Calculated properties

According to PBEsol on HSE06 geometries, a Be_Al-Ti_Al pair in aluminium nitride (AlN) (charge -1, spin 1/2, about Cs symmetry, nucleus: Al with 4 N at 1.85 to 1.90 Å, 3.22 Å from the atom with the most spin, mean of 2 alike) (remark: the isotropic part lacks core polarization) has an isotropic ²⁷Al hyperfine coupling a of 10.5 MHz and an axial ²⁷Al hyperfine coupling b (A∥ = a + 2b) of 0.92 MHz.
At the DD-PBE0 on HSE06 geometries level, a Ga_Al-Ge_Al pair in alpha-aluminum(III) oxide (space group #167) (charge 0, spin 1/2, about C3 symmetry, nucleus: Al with 6 O at 1.84 to 1.99 Å, 3.47 Å from the atom with the most spin, mean of 3 alike) (remark: this charge is never the stable one; the isotropic part lacks core polarization) shows an isotropic ²⁷Al hyperfine coupling a of 3.01 MHz and an axial ²⁷Al hyperfine coupling b (A∥ = a + 2b) of 0.73 MHz.